| Compound | Case | Method | Remark | Average length of the stretching bonds [angstrom] | Bond-projected interatomic force constant in Cartesian coordinates [eV/Å²] |
|---|---|---|---|---|---|
| OH-terminated α-cristobalite SiO$_{2}$(101) with 4.9 single Si-OH groups per nm² | band of the Hf-O stretch of O bonded to C and Hf (mixed with the bend of OH bonded to Hf and Si; one mode per cell) at the reacting site after the step O-HfCl3* + MeOH → O-HfCl2(OMe)* + HCl (earlier: HfCl4 binds at O-H and loses Cl as HCl), simulation cell of 1.6 nm² | r²SCAN+rVV10 | the product may have lower forms | 1.933 | 21.1 |